| compound | case | theory | remark | result |
|---|---|---|---|---|
| a-HfO₂ with an OH site density of 6.7 sites/nm² | reaction [CH3S]* + HfCl4 → Cl* + [CH3S]HfCl3 at a full inhibitor layer of methanethiol (bound by MeSH + OH* → CH3S* + H2O; 3.3 per nm²), 10 Pa gas pressure, 1.19 nm² cell | transition-state theory on optB88-vdW//r2SCAN+rVV10 | not checked against measurements; from a constrained structure, not a true saddle; one patch of a glass that a learned potential made; the constraint may raise the top; the products lie above the transition state; with estimated vibrations | log10 of the rate constant of the reaction from the adsorbed state in s⁻¹ (250 °C) 2.8 |
| clean TiN(100) surface | reaction [C2H5O]* + HfCl4 → Cl* + [C2H5O]HfCl3 at a full inhibitor layer of ethanol (bound by EtOH → C2H5O* + ½ H2; 6.7 per nm²), less one molecule per cell,, 10 Pa gas pressure, 1.78 nm² cell | transition-state theory on r2SCAN+rVV10 | not checked against measurements; from a constrained structure, not a true saddle; the constraint may raise the top; the products lie above the transition state; with estimated vibrations | log10 of the prefactor of the reaction from the adsorbed state in s⁻¹ (250 °C) 11.6; log10 of the rate constant of the reaction from the adsorbed state in s⁻¹ (250 °C) 10.0 |
| amorphous Al₂O₃ with no terminating surface groups | reaction HfCl4 → HfCl3* + Cl* at a full inhibitor layer of aniline (bound by aniline → C6H6N* + H*; 2.7 per nm²), less one molecule per cell,, cell footprint 1.11 nm² | optB88-vdW//r2SCAN+rVV10 | not checked against measurements; one patch of a glass that a learned potential made | transition-state energy (relative to the separated reactants) -0.88 eV; activation barrier (from the adsorbed state) 0.98 eV; shift of the transition-state energy by the inhibitor (inhibited less uninhibited surface, each at its best site) 1.55 eV; reaction energy (from the separated reactants to the adsorbed products) -1.68 eV |
| a-SiO₂ with an OH site density of 4.1 sites/nm² | reaction O-[C3H9Si]* + Y(MeCp)3 → O-Y(MeCp)2* + [C3H9Si]MeCp (Y(MeCp)3 = tris(methylcyclopentadienyl)yttrium) at a full inhibitor layer of (dimethylamino)trimethylsilane (bound by SiMe3(NMe2) + H* → SiC3H9* + C2H7N; 2.8 per nm²), 10 Pa gas pressure, 1.45 nm² cell | transition-state theory on r2SCAN+rVV10 | not checked against measurements; a higher saddle may lie on the way; a spectator ligand has slipped on or left its metal; one patch of a glass that a learned potential made; the slab has a lower form; with estimated vibrations | log10 of the net rate per site in s⁻¹, ignoring competing reactions (150 °C) -37.3; log10 of the net rate per site in s⁻¹, ignoring competing reactions (250 °C) -30.7; log10 of the net rate per site in s⁻¹, ignoring competing reactions (350 °C) -26.2 |
| Si(100)-(2×1) with one Si–OH and one Si–H per dimer and all Si–OH sites along the same edge of the row | reaction Si-H* + Hf(NEtMe)4 → Si-Hf(NEtMe)3* + HNEtMe (Hf(NEtMe)4 = tetrakis(ethylmethylamido)hafnium), 10 Pa gas pressure, 1.18 nm² cell | transition-state theory on rev-vdW-DF2//r2SCAN+rVV10 | this method missed its lab check on sticking probabilities; crowded by its periodic images; with estimated vibrations | log10 of the net rate per site in s⁻¹, ignoring competing reactions (150 °C) -3.8; log10 of the net rate per site in s⁻¹, ignoring competing reactions (250 °C) -4.1; log10 of the net rate per site in s⁻¹, ignoring competing reactions (350 °C) -4.3; log10 of the net rate per site in s⁻¹, ignoring competing reactions (450 °C) -4.4 |
| bare Cu(100) surface | reaction Ru(tmm)(CO)3 → Ru(tmm)(CO)2* + CO* (Ru(tmm)(CO)3 = tricarbonyl(trimethylenemethane)ruthenium) at a full inhibitor layer of butanethiol (bound by BuSH → C4H9S* + ½ H2; 5.9 per nm²), less one molecule per cell,, cell footprint 1.01 nm² | r2SCAN+rVV10 | not checked against measurements; the reference layer relaxed to a lower form | transition-state energy (relative to the separated reactants) 1.45 eV; activation barrier (from the adsorbed state) 1.89 eV; shift of the transition-state energy by the inhibitor (inhibited less uninhibited surface, each at its best site) 2.69 eV |
| bare Ru(101̄0) surface | reaction MoO2Cl2 → MoO2Cl* + Cl* at a full inhibitor layer of (dimethylamino)trimethylsilane (bound by SiMe3(NMe2) → SiC5H14N* + ½ H2; 2.2 per nm²), cell footprint 0.92 nm² | r2SCAN+rVV10 | r2SCAN+rVV10's magnetism here may be an artefact | reacting Mo-Cl distance at the transition state 3.14 Å; reacting Mo-Ru distance at the transition state 3.07 Å; reacting Cl-Ru distance at the transition state 2.42 Å |
| uncovered TiN(100) vs. amorphous Si₃N₄ functionalized with NH₂ at 4.3/nm² and NH at 4.3/nm² | initial uptake of dicarbonyl(cyclopentadienyl)(ethyl)ruthenium with no inhibitor, precursor partial pressure 10 Pa | transition-state theory on optB88-vdW//r2SCAN+rVV10 (no better than guessing on published processes) | r2SCAN+rVV10 missed its lab check on sticking probabilities; first steps on ideal surfaces, not a film's selectivity; one patch of a glass that a learned potential made; the limits are for a further step that takes 1 s or no time; the slab has a lower form; this approach missed its lab check on selectivity; uptake on TiN(100) may be too high | lower limit of log10 of the uptake rate on TiN(100) over that on Si3N4 (150 °C) 9.4; lower limit of log10 of the uptake rate on TiN(100) over that on Si3N4 (250 °C) 7.9; lower limit of log10 of the uptake rate on TiN(100) over that on Si3N4 (350 °C) 6.9; upper limit of log10 of the uptake rate on TiN(100) over that on Si3N4 (150 °C) 10.5; upper limit of log10 of the uptake rate on TiN(100) over that on Si3N4 (250 °C) 9.7; upper limit of log10 of the uptake rate on TiN(100) over that on Si3N4 (350 °C) 8.2 |
| OH-terminated a-MoO₃ (4.1 OH/nm²) as a model for molybdenum native oxide | reaction O-H* + Ru(tmm)(CO)3 → O-Ru(CO)3(tmm·H)* (Ru(tmm)(CO)3 = tricarbonyl(trimethylenemethane)ruthenium) at a full inhibitor layer of pyridine (bound by pyridine → C5H4N* + H*; 2.0 per nm²), cell footprint 1.46 nm² | rev-vdW-DF2//r2SCAN+rVV10 | not checked against measurements; a structure isn't fully relaxed; its electronic state is in doubt; one patch of a glass that a learned potential made | reaction energy (from the separated reactants to the adsorbed products) -0.73 eV |
| hydrogen-passivated Si₀.₅Ge₀.₅(100)-(2×1) surface with a single H on every dimer atom | reaction Si-H* + Si3H8 → Si-SiH(SiH3)2* + H2, cell footprint 1.22 nm² | optB88-vdW//r2SCAN+rVV10 | r2SCAN+rVV10 missed its lab check on barriers; one random arrangement of the alloy | activation barrier (from the adsorbed state) 1.95 eV; transition-state energy (relative to the separated reactants) 1.36 eV |
| amorphous Si₃N₄ functionalized with fluorine at 4.3 atoms/nm² and NH at 4.3 groups/nm² | reaction Hf(NEtMe)4 → Hf(NEtMe)3* + NEtMe* (opening one of the surface's Si-N bonds; Hf(NEtMe)4 = tetrakis(ethylmethylamido)hafnium), cell footprint 1.16 nm² | r2SCAN+rVV10 | not checked against measurements; its edge-sharing tetrahedra may be unusually reactive; one patch of a glass that a learned potential made; the slab has a lower form | reaction energy (from the separated reactants to the adsorbed products) -1.47 eV |
| hydroxylated monoclinic ZrO2(-111), with 4.5 bridging OH per nm², carrying the product of Ru(dmbd)(CO)3 → Ru(dmbd)(CO)2* + CO | reaction Ru(dmbd)(CO)2* + H2 → RuH(CO)2(dmbd·H)*, 10 Pa gas pressure, 1.33 nm² cell | transition-state theory on rev-vdW-DF2//r2SCAN+rVV10 | not checked against measurements; an unconfirmed saddle; with estimated vibrations | log10 of the rate constant of the reaction from the adsorbed state in s⁻¹ (250 °C) 0.5 |
| Cu2O(100) with 5.6 bridging OH per nm² (a model of copper's native oxide), carrying the product of O-H* + CoCp2 → O-Co(C5H5)* + CpH | reaction Co(C5H5)* + H2 → CoH* + CpH, 10 Pa gas pressure, 1.43 nm² cell | transition-state theory on rev-vdW-DF2//r2SCAN+rVV10 | not checked against measurements; a spin crossing wasn't calculated; the precursor's own reaction is doubtful | log10 of the reverse rate constant in s⁻¹ (250 °C) 8.9; log10 of the reaction probability per collision (250 °C) -13.8 |
| hydroxylated h-La₂O₃(0001) with 10.0 OH nm⁻² | reaction HfCl4 → HfCl3* + Cl* at a full inhibitor layer of aniline (bound by aniline + OH* → C6H6N* + H2O; 3.3 per nm²), cell footprint 1.20 nm² | ωB97M-V//r2SCAN+rVV10 | not checked against measurements; a surface atom is drawn up, over an unknown barrier; other bonds change too; the slab has a lower form; the surface has many forms, and lower ones may exist | reaction energy (from the separated reactants to the adsorbed products) -1.24 eV |
| bare W(110) surface | reaction SiH3(NSi2H6) → SiH2(NSi2H6)* + H* at a full inhibitor layer of butanethiol (bound by BuSH → C4H9S* + ½ H2; 6.1 per nm²), less one molecule per cell,, 10 Pa gas pressure, 1.48 nm² cell | transition-state theory on optB88-vdW//r2SCAN+rVV10 | not checked against measurements; from a constrained structure, not a true saddle; other bonds change too; the reference layer relaxed to a lower form; the top may be a constrained point on the way into the layer; with estimated vibrations | log10 of the net rate per site in s⁻¹, ignoring competing reactions (150 °C) 1.9; log10 of the net rate per site in s⁻¹, ignoring competing reactions (250 °C) 1.6; log10 of the net rate per site in s⁻¹, ignoring competing reactions (350 °C) 1.4 |
| bare Co(0001) | reaction MoCl5 → MoCl4* + Cl* at a full inhibitor layer of butanal (bound by butanal → C4H7O* + ½ H2; 6.1 per nm²), 1.47 nm² cell | r2SCAN+rVV10 | an unconfirmed saddle; the inhibitors move aside, over an unknown barrier | reacting Mo-Cl distance at the transition state 3.05 Å; reacting Cl-Co distance at the transition state 2.82 Å |